Calculated properties

crystal & space group & system & method & remark & result \\
\hline
SZO (SrZrO3) & Imma, #74 & - & revPBE & - & calculated minimum direct band gap 3.743 eV \\
ordered Hf0.25Ti0.75Si2 & C222, #21 & - & r2SCAN & doubtful: it includes the strain energy of another functional's geometry & enthalpy of formation -0.49 eV per atom \\
ordered Cd0.875Hg0.125Se & P3m1, #156 & - & PBE & - & enthalpy of formation -0.61 eV per atom \\
platinum ditelluride (PtTe2) & - & freestanding sheet, ε_biax = +1% in plane & optB88-vdW & - & ionisation energy 4.90 eV \\
titanium orthosilicate (TiSiO4) & F-43m, #216 & +2.4% [110]/[001] shear strain & HSE06 & - & calculated minimum direct band gap 5.898 eV \\
ordered Cd0.5Zn0.5Te & R3m, #160 & - & HSE06@PBE & - & calculated minimum direct band gap 1.575 eV \\
Cu & Fm-3m & - & LDA & - & D(E) averaged from about 0.2 eV below to about 0.2 eV above EF 0.296 states/eV per atom; mean Fermi velocity ⟨vF⟩ 10.98 10⁵ m/s \\
Sc2CuS3Se & P-6m2, #187 & -0.75% strain applied along the [11-20] axis & LDA & - & D(E) averaged from about 0.2 eV below to about 0.2 eV above EF 0.349 states/eV per atom; near-EF spin polarization -31.58 %; largest single-site spin moment (m_max) 0.228 μB; uniaxial stress σ (positive in tension) -0.806 GPa \\